First-principles data

crystal & space group & system & functional & remark & result \\
\hline
α-quartz SiO₂ & - & Ge–S complex (GeSi–SO), charge -1, spin 1/2, about C1 symmetry, nucleus: Si with 4 O at 1.58 to 1.63 Å, 3.22 Å from the atom with the most spin & r2SCAN on HSE06 geometries & a lower, rearranged state exists & net spin on the atom (in its Voronoi cell) 0.003 electrons \\
bare Ir(111) & - & ordered monolayer of the carboxylic acid C3H6O2 (R-COOH → RCOO* + ½ H2, R = ethyl), 3.93 molecules per nm², 1 per cell & r2SCAN+rVV10 on rev-vdW-DF2 geometries & not checked against measurements; a thicker slab probably binds a little more strongly & reaction energy per molecule (from the uncoated surface and the gas, negative if favourable) -1.07 eV \\
supported Sn_4 cluster on θ-TaN(0001) terminated by a complete NH layer at the next N positions & - & most stable configuration found, no reaction with the surface & RPBE & the same calculation in r2SCAN+rVV10 missed its lab check; a lower flat form between the capping groups may have been missed; an idealized termination & binding energy per atom against isolated adatoms (positive if bound) 0.29 eV; energy to detach one atom as an isolated adatom 2.10 eV; binding energy per atom against free atoms (positive if bound) 2.11 eV; energy to split into adsorbed clusters of 2 and 2 atoms 2.87 eV \\
polar orthorhombic (Pca21) Hf0.5Zr0.5O2 with Ti on 12.5% of the cation sites & - & (111) film at +2% biaxial strain, one quasi-random Hf14Zr14Ti4O64 cell, uniform polarization reversal through the tetragonal structure & r2SCAN & the same calculation in r2SCAN+rVV10 missed its lab check; real films switch at far lower fields & intrinsic coercive field from the path's steepest slope (forward) 7.4 MV/cm; intrinsic coercive field from the path's steepest slope (backward) 6.2 MV/cm \\
bare InAs(110) & - & reaction Sb (adatom) + As (top layer) → Sb (top layer) + As (adatom) (incorporation of an adatom), 1.57 nm² supercell & HSE06-D3(BJ)//r2SCAN+rVV10 & not checked against measurements & incorporation energy (negative if favourable) 0.30 eV \\
P-4m2 Si₃Ge with 3.8×10²⁰ Bi atoms/cm³ occupying 1.04% of the Si positions & - & ordered alloy, charge-neutral dopants repeated periodically, Si_2Ge_2-coordinated site, cell at the pristine-host r2SCAN lattice, site symmetry mm2 (C2v), spin-orbit omitted & LAK on r2SCAN geometries & the same calculation in HSE06 missed its lab check; another form is close in energy, and other methods may prefer it; the sampled k-points may miss some valleys & optical effective mass (undoped host with as many electrons in jellium) 0.440 m_e; unscreened plasma energy (undoped host with as many electrons in jellium) 1.09 eV \\
monoclinic P21/c ZrO₂ with 3.12% cation-site Zn doping and 1.56% of O sites vacant for charge compensation & - & coherent with the (001) plane of the polar phase at +2% biaxial strain, in its own most stable orientation, one SQS supercell (Zr₃₁ZnO₆₃) & r2SCAN & not checked against measurements & shortest edge of the pseudocubic cell 5.167 Å; middle edge of the pseudocubic cell 5.171 Å; longest edge of the pseudocubic cell 5.386 Å \\
gaseous GeCl3(OEt) & - & name: trichloro(ethoxy)germane & G0W0@ωB97X-D3(BJ)//ωB97X-D3(BJ) & not checked against measurements & binding energy of occupied level 14 (counted from the highest, with levels of like energy grouped) 21.0 eV; binding energy of occupied level 15 (counted from the highest, with levels of like energy grouped) 24.6 eV; binding energy of occupied level 16 (counted from the highest, with levels of like energy grouped) 25.3 eV; binding energy of occupied level 17 (counted from the highest, with levels of like energy grouped) 26.5 eV; binding energy of occupied level 18 (counted from the highest, with levels of like energy grouped) 31.5 eV \\
GaSb & F-43m & beryllium interstitial at the Sb-core 90-degree Shockley partial, Burgers vector 1/6⟨112⟩, line along ⟨110⟩, glide plane (111), core structure: glide set, with the double-period reconstruction, one defect per 17.3 Å of line & r2SCAN & this method missed its lab check in Si; the core shifts or is rebuilt, so it depends on the defects' spacing; includes the potential of a charged line, which depends on the cell & binding energy to the dislocation (positive if they attract, Fermi level 0.07 eV above the valence band) 1.04 eV; binding energy to the dislocation (positive if they attract, Fermi level 0.35 eV above the valence band) 1.60 eV \\
silicon vacancy (V_Si) near the interface of SiO₂ with (110)-oriented Si₀.₇₅Ge₀.₂₅ coherently strained to silicon & - & 0.8 Å from interface 1 on the Si₀.₇₅Ge₀.₂₅ side, at a site with 1 O and 3 Si nearest neighbours & r2SCAN & one site in one model; one charge is only metastable; includes a wider rearrangement of the stack; a charge may be bound only by the small cell; the same calculation in HSE06 missed its lab check & transition level above valence band of Si0.75Ge0.25 (+1/0) -0.21 eV \\
Int2 of Si-N bond breaking in Si(CH₃)(NH₂)₂-NHSiH₃ by H₃PO₄/H₃O⁺ in aqueous solution (cluster model of SiCN) & - & 3 further explicit waters, etchant at 1 mol/L, its parts already together, associative path; at this point: adduct & ωB97M-V/SMD//B3LYP-D4 & - & Si-N Wiberg bond order (bond to the leaving group) 0.46; intrinsic atomic orbital charge on the central Si 1.68 e; intrinsic atomic orbital charge on the leaving N -0.94 e; Si-O Wiberg bond order (new bond) 0.71 \\
PtAl₂ & Fm-3m & vacancy-mediated migration of Hf, Al sublattice, paired with V_Al, rich limits at the elemental references or the onset of spontaneous vacancy formation, other compounds not considered & optB86b-vdW on r2SCAN geometries & the same calculation in r2SCAN missed its lab check; diffusion in real samples may be far faster & activation energy of diffusion with equilibrium vacancies (Pt-rich) 1.81 eV; activation energy of diffusion with equilibrium vacancies (Al-rich) 3.14 eV \\
slab model of the orthorhombic Pca21 Hf₀.₅Zr₀.₅O₂ (111) surface (free-standing, 6 cation layers) & - & polar axis c, Hf and Zr in alternate planes, with 1 × (OH⁻ added on the positive face and H⁺ added on the negative face), doped with 2 Y for Hf and 1 O vacancy per 45 Å² cell, dopants in the middle layers & r2SCAN+rVV10 & not checked against measurements; the doped film is only metastable & mean change on doping in the bond vectors of cation layer 1 (counted from the polarization's positive face) 0.03 Å; mean change on doping in the bond vectors of cation layer 2 (counted from the polarization's positive face) 0.14 Å; mean change on doping in the bond vectors of cation layer 3 (counted from the polarization's positive face) 0.61 Å; mean change on doping in the bond vectors of cation layer 4 (counted from the polarization's positive face) 0.33 Å; mean change on doping in the bond vectors of cation layer 5 (counted from the polarization's positive face) 0.06 Å; mean change on doping in the bond vectors of cation layer 6 (counted from the polarization's positive face) 0.02 Å \\
the reaction Ti(CH3)Cl3* → TiCl3* + CH3* on Si-terminated C54-TiSi2(111) precovered with 8.8 CH3 per nm² & - & 1.36 nm² cell & RPBE//rev-vdW-DF2 & the surface itself rearranges; an adsorbed state may be short-lived; it may split as it lands; the layer rearranges into a higher form than its reference, and a lower one may exist; may include a further rebuilding of the surface; only an estimate, as no saddle converged; the reactant is unbound in this method, so this means little & activation barrier from the adsorbed reactant 3.48 eV \\
amorphous Ga-Zn-O with Ga:Zn = 5:1 & - & O atom (bonded to 3 Ga at 1.85 to 1.92 Å), undefected host, quenched structure no. 6 & r2SCAN with semicore states & such values missed their lab check; a learned potential made the glass & quadrupole coupling C_Q of ¹⁷O 5.44 MHz \\
W/Pt(111) (single adatom, 1.5% biaxial tensile strain) & - & - & PBEsol & not checked against measurements & hopping diffusion barrier in the easiest direction 0.545 eV; barrier for exchange with a surface atom 0.830 eV \\